DFT results

r2SCAN meta-GGA predicts that ScMgZrZn in P4mm has a bare Drude plasma energy of 2.78 eV, a minimum principal-axis bare plasma energy ħω_p,min of 2.58 eV, a lowest plasmon frequency of 13.51 eV, a −ε′/ε″ (633 nm) of 0.17, an absorptance averaged over the solar spectrum in the opaque limit of 42 % and a luminous transmittance of a 10 nm thick film of 25 %.